{"formula": "cobalt phosphosulfide", "sg": "Pbca", "xc": "r2SCAN meta-GGA", "formation energy [eV per atom]": -0.6}
{"formula": "Hf2V3Co", "sg": "R-3m", "xc": "r2SCAN meta-GGA", "formation energy [eV per atom]": -0.2}
{"formula": "SrMg2ZnIn4", "sg": "R-3m", "xc": "r2SCAN meta-GGA", "formation energy [eV per atom]": -0.2}
{"formula": "La3Rh2PtSn3", "sg": "P-62m", "xc": "r2SCAN meta-GGA", "formation energy [eV per atom]": -1.0}
{"formula": "C6H2O2Br4", "sg": "P2_1/c", "xc": "r2SCAN+rVV10", "formation energy [eV per atom]": -0.2}
{"formula": "PmTiSbO6", "sg": "P-31c", "xc": "r2SCAN meta-GGA", "formation energy [eV per atom]": -2.8}
{"formula": "SrCuZnSi2", "sg": "I-4m2", "xc": "r2SCAN meta-GGA", "formation energy [eV per atom]": -0.4}
{"formula": "VMnAlC", "sg": "P-3m1", "xc": "r2SCAN meta-GGA", "formation energy [eV per atom]": -0.4}
{"formula": "Sr3Ag2Ge3", "sg": "Cmcm", "xc": "r2SCAN meta-GGA", "formation energy [eV per atom]": -0.5}
{"formula": "Ca2AsP", "sg": "P-6m2", "xc": "r2SCAN+rVV10", "formation energy [eV per atom]": -1.3}
{"formula": "Tl8HgO4", "sg": "C2/m", "xc": "r2SCAN+rVV10", "formation energy [eV per atom]": -0.6}
{"formula": "TaFeNiRh", "sg": "Pmmm", "xc": "r2SCAN meta-GGA", "formation energy [eV per atom]": -0.3}
{"formula": "Mg3Ga2Br8", "sg": "C2/m", "xc": "r2SCAN+rVV10", "formation energy [eV per atom]": -1.3}
{"formula": "PaMo2O8", "sg": "Cm", "xc": "r2SCAN meta-GGA", "formation energy [eV per atom]": -2.6}
{"formula": "ScNb2Fe9", "sg": "R-3m", "xc": "r2SCAN meta-GGA", "formation energy [eV per atom]": 0.0}
{"formula": "Zr6ZnIn", "sg": "Pm-3", "xc": "r2SCAN meta-GGA", "formation energy [eV per atom]": -0.2}
{"formula": "Pb4I3Br5", "sg": "P3m1", "xc": "r2SCAN+rVV10", "formation energy [eV per atom]": -0.9}
{"formula": "VRhIrGa", "sg": "I-4m2", "xc": "r2SCAN meta-GGA", "formation energy [eV per atom]": -0.6}
{"formula": "V5Ni4P4", "sg": "I4/m", "xc": "r2SCAN meta-GGA", "formation energy [eV per atom]": -0.8}
{"formula": "Mg6IrAg2", "sg": "P-3m1", "xc": "r2SCAN meta-GGA", "formation energy [eV per atom]": -0.2}
{"formula": "AgSbOS", "sg": "Pbcm", "xc": "r2SCAN meta-GGA", "formation energy [eV per atom]": -0.7}
{"formula": "ScMnAsO", "sg": "P4/nmm", "xc": "r2SCAN meta-GGA", "formation energy [eV per atom]": -2.0}
{"formula": "HfTi3Sb2", "sg": "I4mm", "xc": "r2SCAN meta-GGA", "formation energy [eV per atom]": -0.5}
{"formula": "BaSr6Bi3Fe3O16", "sg": "I4mm", "xc": "r2SCAN+U", "formation energy [eV per atom]": -2.3}
{"formula": "MgPd7Sb2As2", "sg": "I4/mmm", "xc": "r2SCAN meta-GGA", "formation energy [eV per atom]": -0.4}
{"formula": "Cs2Ga6Ge3Te14", "sg": "P-3m1", "xc": "r2SCAN+rVV10", "formation energy [eV per atom]": -0.5}
{"formula": "Pt2CuGe", "sg": "Fmmm", "xc": "r2SCAN meta-GGA", "formation energy [eV per atom]": -0.3}
{"formula": "K4ZnP2", "sg": "R-3m", "xc": "r2SCAN+rVV10", "formation energy [eV per atom]": -0.5}
{"formula": "Sc3Ga2Ge3", "sg": "I4cm", "xc": "r2SCAN meta-GGA", "formation energy [eV per atom]": -0.7}
{"formula": "Zr3PdPt2Zn2Al", "sg": "Amm2", "xc": "r2SCAN meta-GGA", "formation energy [eV per atom]": -0.9}
{"formula": "BaCoNbO5", "sg": "C2/c", "xc": "r2SCAN+U", "formation energy [eV per atom]": -2.5}
{"formula": "Li2CuInF8", "sg": "Cmmm", "xc": "r2SCAN meta-GGA", "formation energy [eV per atom]": -2.5}